Calculated properties

[DFT (LDA)] Mo3WS4Se4, 2D slab (remark: doubtful): ionization energy = 5.49 eV